Simulation summary

PBEsol gives the copper tin antimonide CuSn$_2$Sb (R$\bar{3}$m, #166) (remark: doubtful) an in-plane Drude plasma frequency of 7.825 eV.